Simulation summary

r²SCAN predicts that neutral N in an interstitial position in Ti₅NbRu₆ in Immm (24-site supercell) has an electronic DOS in a window of about ±0.4 eV centered on the Fermi energy of 0.402 states/eV per atom.
r²SCAN predicts that Sb incorporated on the Sn sublattice (site 2 of 2) in Sn₃Si₅ in I4̄2m (1 in every 15 substituted) (remark: doubtful) has a substitution energy of 0.8 eV.
r²SCAN predicts that the (110) face of Sc₃Rh₂Ag in P4/mmm (t_film = 9.0 Å) has an electronic DOS in a window of about ±0.2 eV centered on the Fermi energy of 0.633 states/eV per atom.
r²SCAN predicts that Zr incorporated on the Ta sublattice in TaNb₂Ge₆ in C222 (1 in every 4 substituted) has a lattice parameter a of 4.991 Å, a b-axis length of 8.640 Å, a c-axis length of 6.791 Å, an average bond length at the dopant site (10 nearest neighbors) of 2.834 Å and a relative change in volume per atom of 0.949 %.
rev-vdW-DF2 predicts that Bi₄TeSeS in P2₁/m has a mixing energy relative to Bi₄Se₂S and Bi₄Te₂S in the R3̄m structure of 3.766 meV/atom.
HSE gives the (110) face of Sn₂SSe₂Te in Imm2 (t_film = 16.3 Å) a workfunction of 4.8 eV.
CHGNet 0.3.0 (machine-learned potential) gives Eu₂O₂S in P3̄m1 an average volume per atom of 18 Å³/atom.
PBEsol+SOC gives a substitutional Mo dopant in Si in Ia3̄ (1 in every 64 substituted) (remark: doubtful: the moment doesn't fit the electron count, so bands are partly filled on this k-mesh) a cell spin magnetic moment of 1.771 μ_B, a highest spin magnetic moment among all atomic sites of 1.133 μ_B and a maximum absolute site-resolved orbital moment m_orb of 0.007 μ_B.
HSE gives Co₄Ni₃Pt₃ in Cmmm an electronic DOS in a window of about ±0.4 eV centered on the Fermi energy of 0.382 states/eV per atom, a spin polarisation in the vicinity of the Fermi level of -46.90 % and a highest spin magnetic moment among all atomic sites of 2.275 μ_B.
MS1 predicts that AgGa4Al3 in P-1 has an electronic DOS in a window of about ±0.4 eV centered on the Fermi energy of 0.381 states/eV per atom.
HSE12s predicts that the (101̄1) face of Sc₂Hf₃N₄ in P3̄m1 (t_film = 8.1 Å) has a workfunction of 3.4 eV.
WC predicts that K₂Mg₂AsBi in P4mm has a calculated largest gap near E_F of 0.579 eV and a calculated ε(lowest unoccupied) − ε(highest occupied) of 0.579 eV.
r2SCAN-L predicts that the (101) face of VAu₃ in P4/nmm (t_film = 9.1 Å) has an electronic DOS in a window of about ±0.2 eV centered on the Fermi energy of 0.586 states/eV per atom.
r²SCAN predicts that TlCdAsBr₆ in P312 has an average volume per atom of 34 Å³/atom.
HISS gives the (112̄0) face of MgZn₃Se₃Te in P3m1 (t_film = 10.3 Å) a valence band maximum below the vacuum level of 6.2 eV.
DFT-LDA predicts that an ultrathin sheet of Ca₃Cu₂O₄Br₂ in I4/mmm (1 monolayer) (remark: doubtful: it includes the strain energy of another functional's geometry) has a heat of formation of -2.2 eV per atom.
DFT-LDA gives Bi incorporated on the Si sublattice in L21 ZrFe₂Si (1 in every 8 substituted) (remark: doubtful) a cell spin magnetic moment of 0.000 μ_B and a highest spin magnetic moment among all atomic sites of 0.000 μ_B.
HISS+SOC gives a film with its surfaces parallel to the (110) planes of LaYInGa (~8 Å thick, outermost In replaced by Pb) an electronic DOS in a window of about ±0.2 eV centered on the Fermi energy of 0.564 states/eV per atom.
r²SCAN predicts that a neutral Si monovacancy (site 2 of 2) in SnSi₂Ge₃ in P6₃mc (vs. pure elements, 36 atoms/cell) has a formation enthalpy of 0.9 eV.
GGA-PBEsol gives Ta₁₁MoIr₁₂ in Cm an electronic DOS in a window of about ±0.4 eV centered on the Fermi energy of 0.743 states/eV per atom.
GGA-PBEsol gives a film with its surfaces parallel to the (100) planes of YZrAs (about 8 Å thick, orientation given in the ordered crystal's axes, with dysprosium in place of the outermost yttrium) a mean nearest-neighbour (NN) spacing of 2.838 Å, a distance between the outermost atomic planes of 6.316 Å and a nearest-neighbour distance from a substitution site to the rest of the slab of 2.937 Å.
r2SCAN+rVV10 gives Rh incorporated on the In sublattice in cubic In₂Ge₂O₇ (1 in every 8 substituted) a substitution energy of 3.9 eV.
GGA-PBEsol predicts that the (001) face of Fe₃Ni₈ in C2/m (t_film = 8.6 Å) has a surface formation energy of 2.9 J/m².
r²SCAN predicts that Bi₅Sb₇ in Cm has a lattice parameter a of 7.654 Å, a b-axis length of 13.28 Å, a c-axis length of 8.425 Å, a mass per unit volume of 7.728 g/cm^3, a mean nearest-neighbour (NN) spacing of 2.967 Å and a conventional-cell β of 107.8 deg.
SevenNet-0 (machine-learned potential) predicts that ZrNbN in P4/nmm (remark: without LO-TO splitting) has a highest Γ-point phonon frequency of 495 1/cm.
HSE predicts that a neutral Nb-on-Rh antisite in Nb2RhCo2 in P4/mbm (30-atom cell, from the pure elements) (remark: doubtful: it includes the strain energy of another functional's geometry) has a formation enthalpy of 1.4 eV.
r2SCAN+SOC predicts that TiTaGe in P31m has an electronic DOS in a window of about ±0.4 eV centered on the Fermi energy of 0.735 states/eV per atom.
r2SCAN+D3(BJ)-ATM+SOC gives the (0001) surface of Sc4Ir2Rh in R-3m (7.3 Å film) an electronic DOS in a window of about ±0.2 eV centered on the Fermi energy of 0.625 states/eV per atom.
r2SCAN+rVV10 gives the (0001) face of Co₃Ga₄ in R3̄m (t_film = 6.4 Å) a surface formation energy of 1.8 J/m².
r²SCAN predicts that the (101̄0) face of Sc₂AsS in R3̄m (t_film = 10.8 Å) has an electronic DOS in a window of about ±0.2 eV centered on the Fermi energy of 0.486 states/eV per atom.
GGA-PBEsol gives a (010) film of Ta3Al (about 10 Å thick (on the ordered crystal's own axes), with Si for the outermost Al) a workfunction of 4.4 eV.
r²SCAN gives Hg₂Zn₃Se₂Te₃ in Cm a lattice parameter a of 7.524 Å, a b-axis length of 4.344 Å and a c-axis length of 17.84 Å.